First-principles data

Calculations on chromium in an interstitial position adjacent to a substitutional gold impurity in Si (charge +1, spin 1, about C3v symmetry, nucleus: Si with 3 Si at 2.33 Å and 1 Au at 2.36 Å, 4.95 Å from the atom with the most spin) with HSE06 (remark: may be spin-contaminated; the isotropic part lacks core polarization) yield a principal ²⁹Si hyperfine value (smallest in size) of -0.38 MHz, a principal ²⁹Si hyperfine value (middle in size) of -0.38 MHz and a principal ²⁹Si hyperfine value (largest in size) of 34.5 MHz.
Calculations on a silicon atom occupying a zirconium lattice site adjacent to a hafnium atom occupying a zirconium lattice site in monoclinic ZrO2 (charge -1, spin 1/2, about C1 symmetry, nucleus: Si with 3 O at 1.66 to 1.69 Å, part of the defect and with the most spin) with HSE06 (remark: the isotropic part lacks core polarization) yield a principal ²⁹Si hyperfine value (smallest in size) of -1578 MHz, a principal ²⁹Si hyperfine value (middle in size) of -1579 MHz and a principal ²⁹Si hyperfine value (largest in size) of -1760 MHz.
With HSE06, we obtain for a ruthenium atom occupying a silicon lattice site in beta-SiC (3C polytype, charge +1, spin 1/2, about D2d symmetry, nucleus: Si with 4 C at 1.88 to 1.89 Å, 6.17 Å from the atom with the most spin, mean of 4 alike) (remark: the isotropic part lacks core polarization) a principal ²⁹Si hyperfine value (smallest in size) of -1.32 MHz, a principal ²⁹Si hyperfine value (middle in size) of -1.35 MHz and a principal ²⁹Si hyperfine value (largest in size) of -2.29 MHz.
Calculations on a silicon–oxygen divacancy in ZrSiO4 in I41/amd, no. 141 (charge -1, spin 1/2, about C1 symmetry, nucleus: Si with 4 O at 1.62 to 1.63 Å, 3.74 Å from the atom with the most spin) with HSE06 (remark: this charge is never the stable one; the isotropic part lacks core polarization) yield a principal ²⁹Si hyperfine value (smallest in size) of -21.7 MHz, a principal ²⁹Si hyperfine value (middle in size) of -21.9 MHz and a principal ²⁹Si hyperfine value (largest in size) of -30.0 MHz.
Calculations on a manganese atom occupying a silicon lattice site in zinc-blende Si0.5Ge0.5 (an ordered alloy, charge -1, spin 2, about Cs symmetry, nucleus: Si with 4 Ge at 2.37 to 2.41 Å, 3.95 Å from the atom with the most spin, mean of 3 alike) with HSE06 (remark: may be spin-contaminated; the isotropic part lacks core polarization) yield a principal ²⁹Si hyperfine value (smallest in size) of -5.31 MHz, a principal ²⁹Si hyperfine value (middle in size) of -5.47 MHz and a principal ²⁹Si hyperfine value (largest in size) of -6.85 MHz.
With HSE06, we obtain for a manganese atom occupying a hafnium lattice site in hafnon (HfSiO4) (charge -1, spin 2, about C2v symmetry, nucleus: Si with 4 O at 1.63 to 1.64 Å, 3.62 Å from the atom with the most spin, mean of 2 alike) (remark: the isotropic part lacks core polarization) a principal ²⁹Si hyperfine value (smallest in size) of -1.80 MHz, a principal ²⁹Si hyperfine value (middle in size) of -1.80 MHz and a principal ²⁹Si hyperfine value (largest in size) of -3.07 MHz.
With HSE06, we obtain for a carbon atom occupying a nitrogen lattice site adjacent to a carbon atom occupying a nitrogen lattice site in Si2N2O in Cmc21, no. 36 (charge 0, spin 1, about C1 symmetry, nucleus: Si with 1 O at 1.62 Å, 1 N at 1.72 Å and 2 C at 1.81 to 1.82 Å, 1.82 Å from the atom with the most spin) (remark: the isotropic part lacks core polarization) a principal ²⁹Si hyperfine value (smallest in size) of 29.3 MHz, a principal ²⁹Si hyperfine value (middle in size) of 31.7 MHz and a principal ²⁹Si hyperfine value (largest in size) of 33.6 MHz.